Calculations on TiNb3Co4Ni2Al2 [Cm] with DFT (PBEsol) (remark: doubtful: the cell and its end members may not have kept one structure) yield an alloy formation enthalpy from the Cmmm parent compounds Ti$_2$Co$_2$NiAl and Nb$_2$Co$_2$NiAl of 16.71 meV/atom.